DFT results

| crystal | case | functional | remark | result |
|---|---|---|---|---|
| polar orthorhombic (Pca21) HfO2 with In on 3.12% of the cation sites and Ta on 3.12% of the cation sites | stress-free, one quasi-random Hf30InTaO64 cell | r2SCAN+rVV10 | - | cell volume divided by the number of cation sites 33.10 Å3; mean displacement of the anions along the polar axis from the cubic fluorite positions 0.286 Å |
| amorphous SiO2 with 4.1×10¹⁴ OH/cm² | reaction O-[C4H12NSi]* + HfCp(OMe)3 → O-Hf(C5H5)(OMe)2* + [C4H12NSi]OMe (HfCp(OMe)3 = (cyclopentadienyl)trimethoxohafnium) at a full inhibitor layer of bis(dimethylamino)dimethylsilane (bound by SiMe2(NMe2)2 + H* → SiC4H12N* + C2H7N; 2.1 per nm²), surface cell area 1.45 nm² | r2SCAN+rVV10 | not checked against measurements; one patch of a glass that a learned potential made; the slab has a lower form | energy of the adsorbed products relative to the separated reactants -0.02 eV |